a-Al$_{0.7}$La$_{0.3}$O$_{0.91}$N$_{0.39}$/GaN / r2SCAN meta-GGA (remark: a learned potential made the glass) / dielectric film density: 4.21 g cm⁻³ / electronic dielectric constant of the gate insulator: 3.75
a-Be$_{0.9}$Y$_{0.1}$O$_{1.05}$/4H-SiC / r2SCAN meta-GGA (remark: a learned potential made the glass) / dielectric film density: 2.78 g cm⁻³ / electronic dielectric constant of the gate insulator: 2.77
a-Zr$_{0.6}$Ba$_{0.4}$O$_{1.6}$/4H-SiC / r2SCAN meta-GGA (remark: a learned potential made the glass) / dielectric film density: 4.97 g cm⁻³ / electronic dielectric constant of the gate insulator: 3.67
a-Al$_{0.9}$Ga$_{0.1}$O$_{1.5}$/GaN / r2SCAN meta-GGA (remark: a learned potential made the glass) / dielectric film density: 3.04 g cm⁻³ / electronic dielectric constant of the gate insulator: 2.66